Simulation summary

## pentatungsten trisilicide (I4/mcm, tetragonal), off-center C on the W site, Wyckoff position 16k, occupied by W
r2SCAN meta-GGA results
relaxation volume V$_{rel}$ calculated with a supercell of 192 lattice sites: -0.5 Å³
minimum interatomic distance between the defect atom and W: 2.06 angstrom
off-center displacement of the C defect atom: 1.21 angstrom
QTAIM charge of the C defect atom: -1.39 e

## rutile SnO2 (P42/mnm), interstitial Cu, in the lowest form on its migration path
HSE06 hybrid DFT results
remark: not checked against measurements
relaxation volume of the defect with charge +2, electron chemical potential at the VBM: 8.9 Å³
Ω$_{rel}$ for q = +2 with E$_F$ at the conduction-band minimum: 26.5 Å³

## 4H-silicon carbide, Tc replacing Si, most favourable atomic arrangement for each defect charge
DD-r²SCAN results
remark: not checked against measurements
relaxation volume of the defect with charge -1, electron chemical potential at the VBM: 7.0 Å³
Ω$_{rel}$ for q = -1 with E$_F$ at the conduction-band minimum: 6.5 Å³
gradient of formation energy against tensile biaxial strain, (001) plane, charge -1, p-type limit (E$_F$ at VBM): -156 meV/%
dE^f/dε under [100] uniaxial tension, charge state -1, E$_F$ = E$_V$: -62 meV/%

## zinc oxide, complex of Cu replacing Zn and an O vacancy, most favourable atomic arrangement for each defect charge
HSEsol results
remark: not checked against measurements
relaxation volume of the defect with charge +2, electron chemical potential at the VBM: 12.9 Å³
Ω$_{rel}$ for q = +2 with E$_F$ at the conduction-band minimum: 17.6 Å³
gradient of formation energy against tensile biaxial strain, (001) plane, charge +2, p-type limit (E$_F$ at VBM): -213 meV/%
strain derivative of the defect formation energy for uniaxial stress along [100] (tensile strain positive), charge state +2, E$_F$ at the VBM, minimum over defect orientations: -72 meV/%
max. dE_f/dε over orientations (uniaxial stress ∥ [100], tensile ε > 0, q = +2, E$_F$ = E$_{VBM}$): -52 meV/%

## cubic diamond (carbon), Mn at a substitutional site, most favourable atomic arrangement for each defect charge
HSE06 hybrid DFT results
V$_{rel}$ (q = 0): 8.7 Å³
lowest (most negative or least positive) strain derivative of the formation energy among defect orientations, (001) biaxial tension, q = 0: -471 meV/%
(dE_f/dε_∥)_max over orientations, (001) biaxial strain, tension positive, q = 0: -410 meV/%
lowest slope of formation energy vs. tensile strain among defect orientations, uniaxial stress along [110], charge 0: -233 meV/%
rate of change of the formation energy with uniaxial-stress tensile strain along [110], q = 0, highest value over orientations: -203 meV/%

## tungsten, Ti at a substitutional site
RPBE results
remark: the same calculation in PBEsol missed its lab check
V$_{rel}$: -0.4 Å³
slope of the defect formation energy versus biaxial strain in the (110) plane (tensile positive): 10 meV/%
strain derivative of the defect formation energy under uniaxial tension along [100]: 4 meV/%

## CuAl (C2/m, monoclinic), antisite Cu on the Al sublattice, Al sublattice 4i, first neighbor Cu, first-neighbor distance 2.50 Å, cell choice β = 125°
r2SCAN meta-GGA results
relaxation volume V$_{rel}$ calculated with a supercell of 240 lattice sites: -2.5 Å³
minimum interatomic distance between the defect atom and Cu: 2.51 angstrom
off-center displacement of the Cu defect atom: 0.07 angstrom
QTAIM charge of the Cu defect atom: -0.10 e

## IGZO (P2/m, monoclinic), Mn replacing Ga, ordered cation arrangement, most stable geometry at each charge q
HSE06 hybrid DFT results
remark: not checked against measurements
relaxation volume of the defect with charge +1, electron chemical potential at the VBM: 0.5 Å³
Ω$_{rel}$ for q = +1 with E$_F$ at the conduction-band minimum: 4.1 Å³

## zinc-blende Si$_{0.5}$Ge$_{0.5}$ (F$\bar{4}$3m, cubic), Ge self-interstitial, ordered alloy, ground-state structure in each charge state
r2SCAN meta-GGA results
remark: the same atoms are lower as another defect; not checked against measurements
V$_{rel}$ (q = 0): 18.0 Å³
lowest (most negative or least positive) strain derivative of the formation energy among defect orientations, (001) biaxial tension, q = 0: -156 meV/%
(dE_f/dε_∥)_max over orientations, (001) biaxial strain, tension positive, q = 0: -107 meV/%
lowest slope of formation energy vs. tensile strain among defect orientations, uniaxial stress along [110], charge 0: -128 meV/%
rate of change of the formation energy with uniaxial-stress tensile strain along [110], q = 0, highest value over orientations: -22 meV/%

## monoclinic gallium oxide, Pt replacing Ga, most favourable atomic arrangement for each defect charge
DD-r²SCAN results
remark: not checked against measurements
V$_{rel}$ (q = 0): 6.2 Å³

## hcp titanium, Co at a substitutional site
r2SCAN meta-GGA results
remark: the same calculation in PBEsol missed its lab check
V$_{rel}$: -7.0 Å³
slope of the defect formation energy versus biaxial strain in the (001) plane (tensile positive): 59 meV/%
strain derivative of the defect formation energy under uniaxial tension along [100]: 18 meV/%

## rhombohedral LaAlO3 (R-3c), N on O's site next to a vacancy of O, in the lowest form on its migration path
DFT (PBEsol) results
remark: rough, as the host's stress is far from linear; a rival form or path lies close; not checked against measurements
relaxation volume of the defect with charge +1, electron chemical potential at the VBM: 1.4 Å³
Ω$_{rel}$ for q = +1 with E$_F$ at the conduction-band minimum: 0.2 Å³

## germanium, complex of P at a substitutional site and P at a substitutional site, most favourable atomic arrangement for each defect charge
HSE06 hybrid DFT results
V$_{rel}$ (q = 0): -1.7 Å³
rate of change of formation energy with (001) in-plane biaxial tensile strain at charge 0: 10 meV/%
lowest slope of formation energy vs. tensile strain among defect orientations, uniaxial stress along [110], charge 0: -61 meV/%
rate of change of the formation energy with uniaxial-stress tensile strain along [110], q = 0, highest value over orientations: 71 meV/%

## ruthenium, complex of Ta at a substitutional site and a single vacancy, ground-state configuration along the migration path
r2SCAN meta-GGA results
remark: a rival form or path lies close; the same calculation in PBEsol missed its lab check
V$_{rel}$: -0.2 Å³

## tantalum nitride (P$\bar{6}$m2, hexagonal), interstitial He, most stable position, He coordination: 3 N + 6 Ta
r2SCAN meta-GGA results
remark: rough, from a coarse k-mesh
V$_{rel}$: 4.5 Å³

## B2 RuAl (Pm-3m), Ru on Al's site
RPBE results
remark: not checked against measurements
V$_{rel}$: 2.2 Å³
total magnetization change on defect formation: 2.3 μB
slope of the defect formation energy versus biaxial strain in the (001) plane (tensile positive): -28 meV/%
strain derivative of the defect formation energy under uniaxial tension along [100]: -10 meV/%

## aluminum arsenide, Al vacancy, most favourable atomic arrangement for each defect charge
r2SCAN meta-GGA results
remark: the spin is unsure; not checked against measurements
V$_{rel}$ (q = 0): -5.0 Å³
rate of change of formation energy with (001) in-plane biaxial tensile strain at charge 0: 25 meV/%
slope of defect formation energy vs. axial tensile strain, uniaxial stress in the [110] direction, q = 0: 12 meV/%

## RhSi (Pnma), B trapped at a vacancy of Rh, B next to 3 Si and 2 Rh
r2SCAN meta-GGA results
remark: rough, from a coarse k-mesh
V$_{rel}$: 1.2 Å³

## theta-alumina (C2/m, monoclinic), complex of Si replacing Al and interstitial H, most favourable atomic arrangement for each defect charge
DD-r²SCAN results
remark: not checked against measurements
V$_{rel}$ (q = 0): 1.2 Å³
rate of change of formation energy with (001) in-plane biaxial tensile strain at charge 0: 13 meV/%
slope of defect formation energy vs. axial tensile strain, uniaxial stress in the [100] direction, q = 0: -49 meV/%

## silicon, complex of interstitial C and interstitial N, most favourable atomic arrangement for each defect charge
r2SCAN meta-GGA results
relaxation volume of the defect with charge -1, electron chemical potential at the VBM: 15.3 Å³
Ω$_{rel}$ for q = -1 with E$_F$ at the conduction-band minimum: 18.1 Å³
lowest (most negative or least positive) strain derivative of the formation energy among defect orientations, (001) biaxial tension, charge state -1, Fermi level at the valence band maximum: -223 meV/%
upper bound over defect orientations of the formation energy change per unit tensile biaxial strain in the (001) plane, charge -1, Fermi level at VBM: 94 meV/%
strain derivative of the defect formation energy for uniaxial stress along [110] (tensile strain positive), charge state -1, E$_F$ at the VBM, minimum over defect orientations: -174 meV/%
max. dE_f/dε over orientations (uniaxial stress ∥ [110], tensile ε > 0, q = -1, E$_F$ = E$_{VBM}$): 56 meV/%

## magnesium oxide, complex of Li replacing Mg and an O vacancy, most favourable atomic arrangement for each defect charge
r2SCAN meta-GGA results
remark: not checked against measurements
relaxation volume of the defect with charge +1, electron chemical potential at the VBM: 2.8 Å³
Ω$_{rel}$ for q = +1 with E$_F$ at the conduction-band minimum: 12.6 Å³
lowest (most negative or least positive) strain derivative of the formation energy among defect orientations, (001) biaxial tension, charge state +1, Fermi level at the valence band maximum: -65 meV/%
upper bound over defect orientations of the formation energy change per unit tensile biaxial strain in the (001) plane, charge +1, Fermi level at VBM: -29 meV/%
strain derivative of the defect formation energy for uniaxial stress along [110] (tensile strain positive), charge state +1, E$_F$ at the VBM, minimum over defect orientations: -31 meV/%
max. dE_f/dε over orientations (uniaxial stress ∥ [110], tensile ε > 0, q = +1, E$_F$ = E$_{VBM}$): -14 meV/%

## trimolybdenum silicide (Pm$\bar{3}$n, cubic), V_Si–F complex, F in 5-fold Mo coordination
r2SCAN meta-GGA results
remark: rough, from a coarse k-mesh
V$_{rel}$: 0.7 Å³

## monoclinic hafnium oxide, interstitial Fe, ground-state configuration along the migration path
DFT (PBEsol) results
remark: a rival form or path lies close; not checked against measurements
relaxation volume of the defect with charge +3, electron chemical potential at the VBM: 5.3 Å³
Ω$_{rel}$ for q = +3 with E$_F$ at the conduction-band minimum: 9.8 Å³

## beta-Si3N4 (P63/m), interstitial Au, in the lowest form on its migration path
DFT (PBEsol) results
remark: not checked against measurements
relaxation volume of the defect with charge -1, electron chemical potential at the VBM: 4.6 Å³
Ω$_{rel}$ for q = -1 with E$_F$ at the conduction-band minimum: 2.5 Å³

## wurtzite AlN (P63mc), interstitial Ni, in the lowest form on its migration path
DFT (PBEsol) results
remark: not checked against measurements
V$_{rel}$ (q = 0): 10.7 Å³

## silver, Al at a substitutional site
RPBE results
remark: the same calculation in PBEsol missed its lab check
V$_{rel}$: -3.8 Å³
slope of the defect formation energy versus biaxial strain in the (111) plane (tensile positive): 20 meV/%
strain derivative of the defect formation energy under uniaxial tension along [100]: 3 meV/%

## gallium nitride, Be replacing Ga, most favourable atomic arrangement for each defect charge
HSE06 hybrid DFT results
remark: not checked against measurements
relaxation volume of the defect with charge -1, electron chemical potential at the VBM: -7.0 Å³
Ω$_{rel}$ for q = -1 with E$_F$ at the conduction-band minimum: -13.1 Å³
gradient of formation energy against tensile biaxial strain, (001) plane, charge -1, p-type limit (E$_F$ at VBM): 157 meV/%
dE^f/dε under [100] uniaxial tension, charge state -1, E$_F$ = E$_V$: 53 meV/%

## khatyrkite (copper dialuminide), Co replacing Cu
RPBE results
remark: not checked against measurements
V$_{rel}$: -4.0 Å³
slope of the defect formation energy versus biaxial strain in the (001) plane (tensile positive): 19 meV/%
strain derivative of the defect formation energy under uniaxial tension along [100]: 6 meV/%

## vanadium nitride (P$\bar{6}$m2, hexagonal), V_N–H complex, 6 V and 8 N around the hydrogen atom
r2SCAN meta-GGA results
remark: rough, from a coarse k-mesh
V$_{rel}$: 0.6 Å³

## rock-salt zirconium nitride (Fm$\bar{3}$m, cubic), interstitial O, ground-state configuration along the migration path
DFT (PBEsol) results
remark: not checked against measurements
V$_{rel}$: 10.6 Å³

## molybdenum, complex of Al at a substitutional site and a single vacancy, ground-state configuration along the migration path
r2SCAN meta-GGA results
remark: a rival form or path lies close; the same calculation in PBEsol missed its lab check
V$_{rel}$: -6.6 Å³

## calcium monosilicide (Cmcm, orthorhombic), Ca self-interstitial, most stable open-site configuration found, dumbbells excluded
r2SCAN meta-GGA results
relaxation volume V$_{rel}$ calculated with a supercell of 96 lattice sites: 22.3 Å³
net atomic charge of interstitial Ca from Bader analysis: 0.99 e